Computed values

With DD-PBE0 on HSE06 geometries, we obtain for the magnesium–boron complex (Mg_Si–B_Si) in 4H-silicon carbide in P6_3mc (4H polytype, charge -2, spin 1/2, on the quasi-cubic site of Si and the quasi-cubic site of Si, about C1 symmetry, nucleus: Mg with 4 C at 2.07 to 2.20 Å, part of the defect, 2.2 Å from the atom with the most spin) a quadrupole coupling eQVzz/h of ²⁵Mg of 13.7 MHz and a net spin on the atom (in its Voronoi cell) of 0.061 electrons.
With r²SCAN, we obtain for an O atom (bonded to 2 In and 1 Ga at 1.81 to 2.20 Å) in indium gallium oxide (amorphous, 1 In per 2 Ga) (sample 6, generated by quenching, no defect introduced) (remark: such values missed their lab check; a learned potential made the glass) a quadrupole coupling C_Q of ¹⁷O of 5.55 MHz and a field-gradient asymmetry η of 0.13.
Calculations on the gas-phase abstraction Cu(P(CH3)3)Cp + OH → Cu(P(CH2)(CH3)2)Cp + H2O with ωB97M-V//ωB97X-D3(BJ) yield a Eckart tunneling factor at the highest transition state (100 °C) of 1, a Eckart tunneling factor at the highest transition state (200 °C) of 1, a Eckart tunneling factor at the highest transition state (300 °C) of 1 and a Eckart tunneling factor at the highest transition state (400 °C) of 1.
With optB88-vdW//rev-vdW-DF2, we obtain for the reaction Zr(CH3)2(Cp)* → Zr(CH3)2* + (Cp)* on Si-terminated ZrSi2(021) (axes c < a < b) (remark: this method puts whole depositions too far uphill) a reaction energy (each species adsorbed separately) of 0.82 eV.